We ran HSE06 on Zr on Al's site in YAl3N4 [Cm] (an ordered alloy, on the 2a site with 4 N neighbours at a mean 1.95 Å, with the pure elements as reservoirs) (remark: a hybrid suits this metal reservoir poorly; not checked against measurements) and found that its ΔH$_{f}$ (E$_{F}$ = E$_{VBM}$ + E$_{g}$/2) is -1.03 eV, its ground-state defect charge for E$_{F}$ − E$_{V}$ = E$_{g}$/2 is 1 e, its defect formation energy of the +1 charge state for E$_{F}$ at the valence band edge is -2.90 eV and its defect formation energy of the 0 charge state for E$_{F}$ at the valence band edge is 0.65 eV.
When C dopant at the fcc-Cu Σ7(111) twist GB (1 solute atom per 1.16 nm²) is calculated with r2SCAN (remark: this method missed its lab check), the minimum segregation energy over all sites, relative to an interstitial site in bulk Cu (negative if bound) is -0.58 eV.
We ran r²SCAN+rVV10 on a single Ni adatom on monolayer 1T-HfS2 (remark: this method missed its lab check on metal adatoms) and found that its E$_{ad}$, free-atom reference (negative for exothermic adsorption) is -4.221 eV.
When a single Ag_ad on clean NiSi(010) (standard Pnma setting, b shorter than a and c) is calculated with transition-state theory on r²SCAN+rVV10 (remark: this method missed its lab check on barriers; the thin slab distorts; the surface is metastable, as it has a lower form), the adatom hop rate per path along the easy diffusion direction at 25 °C is 5.9e+07 s⁻¹, the adatom hop rate per path along the easy diffusion direction at 100 °C is 4.8e+08 s⁻¹, the adatom hop rate per path along the easy diffusion direction at 250 °C is 5.2e+09 s⁻¹ and the adatom hop rate per path along the easy diffusion direction at 400 °C is 1.9e+10 s⁻¹.
We ran optB88-vdW//rev-vdW-DF2 on cyclo-CH(CH$_{3}$)CH$_{2}$CH$_{2}$CH$_{2}$CH$_{2}$ adsorbed on Ru(0001) (remark: the same calculation in rev-vdW-DF2 missed its lab check on binding energies) and found that its harmonic Gibbs free energy of adsorption at 10 Pa and 200 °C is 0.34 eV, its harmonic Gibbs free energy of adsorption at 10 Pa and 300 °C is 0.60 eV and its harmonic Gibbs free energy of adsorption at 10 Pa and 400 °C is 0.85 eV.
We ran RPBE//rev-vdW-DF2 on the bimolecular surface reaction of CoCl$_{2}$ and Si(CH$_{3}$)$_{3}$ adsorbates to CoCl and SiCl(CH$_{3}$)$_{3}$ adsorbates on the (0001) face of cobalt (remark: the saddle is only one stage's, and another may be higher; DFT didn't follow the whole path) and found that its E$_{TS}$ − E$_{IS}$, with the reactants adsorbed separately as the initial state is 1.43 eV.
When the reaction [C4H9S]* + MoO2Cl2 → Cl* + [C4H9S]MoO2Cl at a full inhibitor layer of butanethiol (bound by BuSH + OH* → C4H9S* + H2O; 3.3 per nm²), less one molecule per cell, on a-HfO$_{2}$ (6.7 OH/nm²) (surface cell area 1.19 nm², p = 10 Pa) is calculated with transition-state theory on HSE06-D3(BJ)//r²SCAN+rVV10 (remark: not checked against measurements; from a constrained structure, not a true saddle; one patch of a glass that a learned potential made; the constraint may raise the top; with estimated vibrations), the Arrhenius activation energy at 400 °C, relative to the adsorbed state is 0.32 eV, the log10 of the surface reaction rate constant relative to the adsorbed state, k in s⁻¹, T = 400 °C is 10.8, the log10 of the reverse rate constant in s⁻¹ at 400 °C is 12.2 and the log10 of the reaction probability at 400 °C is -0.5.
When the Σ15 (5-12)[11-2] symmetric tilt grain boundary in fcc Ir is calculated with RPBE (remark: the same calculation in r2SCAN missed its lab check), the excess energy of the grain boundary per unit area is 1.696 J/m^2.
We ran ωB97M-V//ωB97X-D3(BJ) on the gas-phase dissociation IrCp(CO)(CNMe)⁺ → Ir(CO)(CNMe) + Cp⁺ (CNMe: methyl isocyanide) (remark: not checked against measurements) and found that its energy change on dissociation at 0 K is 5.62 eV.
We ran HISS on an As dangling bond (backed by one Al, one Ga and one In) with added OH near the interface of Al2O3 on As-terminated In0.5Ga0.5As(001) (0.8 Å into the In0.5Ga0.5As from interface 2, the lower As-terminated (001) face of In0.5Ga0.5As against Al2O3) (remark: one site in one model; the defect moves or rebonds away from this site; the site was built around H, so may be tight; a lower structure may be missing; the passivant also bonds to other atoms; a nearby site is lower; a lower state of another sort isn't counted; not checked against measurements) and found that its binding energy (positive if bound) relative to a free OH radical (Fermi level at the VBM of In0.5Ga0.5As) is 2.68 eV.
We ran ωB97M-V//r²SCAN+rVV10 with a CCSD(T) cluster correction on the reaction SiH2(g) + H* → SiH3* (insertion in a surface bond) at a surface Si atom on H-covered Si(111) (1.15 nm² cell) (remark: not checked against measurements; a structure isn't fully relaxed) and found that its energy of the product relative to the separated reactants is -2.77 eV.
When single Ir atom on freestanding monolayer 1H-MoSe$_{2}$ with a V_Mo defect is calculated with r²SCAN+rVV10 (remark: this method missed its lab check), the maximum binding energy over all sites, relative to the free atom (positive = bound) is 10.29 eV, the energy at the penetration transition state, referenced to the free atom is -5.77 eV, the most favourable site energy per Ir atom relative to bulk Ir is -2.71 eV, the saddle-point energy for Ir permeation through the sheet, relative to bulk Ir is 1.81 eV, the energy relative to an adatom on the pristine sheet at its deepest site is -7.39 eV and the energy of the penetration transition state referenced to the adatom on the pristine sheet is -2.87 eV.
When a Si vacancy with added 3 H near the interface of HfO2/SiO2 on Si0.75Ge0.25(001) strained to Si (distance into Si$_{0.75}$Ge$_{0.25}$ from interface 1: 3.1 Å (upper (001) face of Si$_{0.75}$Ge$_{0.25}$, SiO$_{2}$ overlayer)) is calculated with HISS (remark: one site in one model; shallow levels aren't counted), the stable charge state at the VBM of Si$_{0.75}$Ge$_{0.25}$ is 1 e and the most stable defect charge when the Fermi energy is at the bottom of the Si$_{0.75}$Ge$_{0.25}$ conduction band is -1 e.
We ran transition-state theory on ωB97M-V//r²SCAN+rVV10 on the reaction O-H* + MoCp2H2 → O-MoH2(C5H5)* + CpH (MoCp2H2 = bis(cyclopentadienyl)dihydridomolybdenum) on monoclinic ZrO$_{2}$(-111), hydroxylated (4.5 bridging OH per nm²) (surface cell area 1.33 nm², p = 10 Pa) (remark: r2SCAN+rVV10 missed its lab check on sticking probabilities; includes a rearrangement of the surface; its electronic state is in doubt) and found that its base-10 logarithm of the per-site net rate in s⁻¹ at 150 °C, assuming no competing reactions is -11.7, its base-10 logarithm of the per-site net rate in s⁻¹ at 250 °C, assuming no competing reactions is -9.6, its base-10 logarithm of the per-site net rate in s⁻¹ at 350 °C, assuming no competing reactions is -8.2 and its base-10 logarithm of the per-site net rate in s⁻¹ at 450 °C, assuming no competing reactions is -7.1.
We ran optB88-vdW//rev-vdW-DF2 on Mo/N-terminated β-Mo$_{2}$N(001) with an adsorbed layer of CHC (1.08 nm² surface supercell) (remark: not checked against measurements; the surface itself rearranges; the program warned about an electronic state) and found that its E$_{form}$ per adsorbate (mean, 11.1 nm⁻², reference states CH$_{4}$(g), H$_{2}$(g)) is 3.31 eV and its E$_{form}$ per adsorbate (mean, 12.0 nm⁻², reference states CH$_{4}$(g), H$_{2}$(g)) is 3.41 eV.
We ran r2SCAN on an O atom (bonded to 3 In and 1 Zn; to 2 In and 2 Zn without the defect; 2.06 Å from the defect) at an O vacancy holding one H (charge -1; as H on metal; the missing O was bonded to 1 In, 1 Ga and 1 Zn; nearest metals Ga at 1.6 Å, In at 2.2 Å, Zn at 2.9 Å, In at 3.3 Å and In at 3.5 Å) in In-Ga-Zn oxide (amorphous, 5:1:6 metal atomic ratio) (remark: not checked against measurements; a learned potential made the glass; it may ionize in a larger cell; metals trap two of the electrons, and in HSE06 such forms are almost never as stable as charge +1; without the cell's charged background, about 0.2 eV higher per unit of positive charge; with the core hole its sign may differ) and found that its initial-state O 1s core-level shift (CLS) from the mean O binding energy in the defect-free film is -0.33 eV and its ΔE$_{B}$(O 1s, initial state) with respect to the same site in the defect-free cell is -0.22 eV.
We ran RPBE//rev-vdW-DF2 on the dissociation of adsorbed CHOH into adsorbed HCO and H on the Al/Ni-terminated NiAl(110) surface and found that its forward activation barrier from the adsorbed reactant is 0.67 eV.
When the reaction Si-O + H2O → Si-OH + H-O of one molecule with one Si-O bond in non-crystalline Zn$_{2}$SiO$_{4}$ (one scissile bond (1.6 Å, chosen for a low TS), attacked Si center bound to 4 O, leaving-group O to 1 Si and 1 Zn at 109° to the scissile bond) is calculated with transition-state theory on r²SCAN+rVV10 (remark: not checked against measurements; a learned potential made the glass; other bonds change too; the search is unsure in glasses with a metal; the highest of 2 saddles; no tunnelling or back reaction), the log10 of the reaction rate per bond in s⁻¹ at 400 °C, in equilibrium with the gas at 1 bar is 6.4 and the log10 of the reaction rate per bond in s⁻¹ at 900 °C, in equilibrium with the gas at 1 bar is 5.8.
We ran r²SCAN+rVV10 on zinc blende ZnO with Li on 4.17% of the cation sites and In on 4.17% of the cation sites (stress-free, one quasi-random Zn44Li2In2O48 cell) and found that its effective coordination number (ECN) of O is 4.0 and its mean O bond length is 1.970 Å.
We ran HSE06 on r²SCAN geometries on a Ga atom (bonded to 4 O; 2.98 Å from the defect) at interstitial H (charge -1; as H on metal; nearest metals Zn at 1.7 Å, Ga at 1.8 Å, Zn at 2.7 Å, Ga at 2.9 Å and Zn at 3.0 Å) in amorphous InGaZnO$_{4}$ (a-InGaZnO$_{4}$) (remark: such values missed their lab check; a learned potential made the glass; usually not the lowest form at this charge) and found that its ⁷¹Ga C_Q is 12.3 MHz.
We ran r²SCAN on r²SCAN+rVV10 geometries on a Cl atom (in Cl4Si2; bonded to Si; one of 4 alike) of the adsorbed product of the step O-Si(SiCl3)Cl2* + H → O-Si(SiCl3)Cl* + HCl (earlier: Si2Cl6 binds at O-H and loses Cl as HCl; SiCl3 = trichlorosilyl) on hydroxylated α-cristobalite SiO$_{2}$(101) (single silanols, 4.9 OH/nm²) (adsorbed at an areal density of 0.61/nm²) (remark: the product may have lower forms) and found that its initial-state Bader charge of Cl (no core hole) is -0.74 e, its final-state Bader charge of Cl, including the core-hole charge is 0.03 e, its increase in the adsorbate's Bader electron population with the core hole (an overestimate of the charge transfer) is 0.08 and its max–min spread in initial-state Cl 2p3/2 chemical shifts among like atoms is 0.14 eV.
We ran binary-encounter-Bethe (BEB) theory on Hartree-Fock orbitals with an ωB97M-V threshold on gaseous AlH(NH2) (name: amidohydridoaluminium) (remark: not checked against measurements) and found that its total electron ionization (EI) cross-section maximum is 6.50 Å² and its electron ionization (EI) cross-section peak energy is 60 eV.
When a Cl atom (bonded to Ti of the surface) of the adsorbed product of the step HfCl4 → HfCl3* + Cl* on clean TiN(100) slab (adsorbed at an areal density of 0.86/nm²) is calculated with r²SCAN ΔSCF on r²SCAN+rVV10 geometries (remark: not checked against measurements; the program warned about the relaxation's electronic state; the product may have lower forms), the Cl 2p3/2 binding energy plus the adsorbate-free surface's work function minus the 2p3/2 binding energy of Cl bonded to Hf in gaseous HfCl$_{4}$ is -5.34 eV, the ΔBE_initial(Cl 2p3/2) vs. Cl bonded to Hf in HfCl$_{4}$(g), with Φ of the adsorbate-free surface added is -3.11 eV and the Cl 2p3/2 final-state shift (screening part only) vs. Hf-bonded Cl in HfCl$_{4}$(g), after adding the adsorbate-free surface work function is -2.23 eV.
We ran ωB97X-D3(BJ) on gaseous WSCl (name: chlorosulfidotungsten) and found that its zero-point energy E$_{ZP}$ is 0.064 eV.